Task: estimate the r²SCAN result for hexagonal B4LuTi (P6/mmm).
Answer: volume 10 Å³/atom

Task: estimate the r²SCAN result for orthorhombic Cu5P2Sr (Immm).
Answer: volume 15 Å³/atom

Task: estimate the r2SCAN+rVV10 result for monoclinic beryllium diphosphide (BeP2) (C2/c).
Answer: volume 16 Å³/atom

Task: estimate the HSE result for monoclinic MoO2Zn (C2/m).
Answer: volume 11 Å³/atom

Task: estimate the HSE result for NaAs (P212121).
Answer: volume 24 Å³/atom

Task: estimate the r²SCAN result for Sc3IrZn2 (Cmmm).
Answer: volume 18 Å³/atom

Task: estimate the r²SCAN result for hexagonal GeTi3 (P63/mmc) (treated as non-magnetic).
Answer: volume 16 Å³/atom

Q: What does r²SCAN give for hexagonal Ge2Mn6ScSn4 (P6/mmm)?
A: The volume is 17 Å³/atom.